DFT results

At the PET-OMAD-S (machine-learned potential) level, PbSn₄Te₅ (I4/m) shows a shear modulus (Hill average) of 22.17 GPa, a Young's modulus (Hill average) of 57.05 GPa, a Poisson's ratio (Hill average) of 0.286, a longitudinal speed of sound in a polycrystal of 3.262 km/s, a transverse speed of sound in a polycrystal of 1.784 km/s and an elastic Debye temperature of 187.6 K.